Simulation summary

With r2SCAN-D4/SMD//B3LYP-D4, we obtain for the Si–Si cleavage step in silicon wet etching by aqueous HF<sub>2</sub>⁻ with NH<sub>4</sub>⁺ (cluster model Si(SiH<sub>3</sub>)<sub>2</sub>F-SiH<sub>3</sub>) (explicit solvation by 3 extra waters, 1 molar etchant in preassociated form, associative channel) (remark: this method missed its lab check; no saddle was found, so a constrained structure stands in for it) a free energy of TS1 (Si–F formation with H transfer) relative to the isolated reactants at 25 °C of 42.1 kJ mol⁻¹.
With PBE0-D3(BJ)/SMD//B3LYP-D4, we obtain for scission of the boron–oxygen bond of BF<sub>2</sub>-OSi(OH)<sub>3</sub>, a cluster model of borosilicate glass, by OH⁻ accompanied by N(CH<sub>3</sub>)<sub>4</sub>⁺ in water (explicit solvation by 3 extra waters, 1 molar etchant in preassociated form, associative channel) (remark: this method missed its lab check; no saddle was found, so a constrained structure stands in for it; in ωB97M-V/SMD it lies below a neighboring minimum, so is no barrier from that side) a ΔG(separated reactants → TS1) for B-O formation with 2 H transfers at 25 °C of -27.8 kJ mol⁻¹.